an O vacancy with added 2 H near the interface of amorphous Al2O3 on amorphous SiO2 (5.2 Å into the amorphous Al2O3 from interface 1) was studied in HSE06 (remark: one site in one model; a metastable level; the passivant doesn't stay bonded at the defect; includes a wider rearrangement of the stack; an unsure charge correction; this method missed its lab check), where its thermodynamic charge-state transition energy (+4/+3) measured from the valence band top of amorphous Al₂O₃ equals 4.19 eV.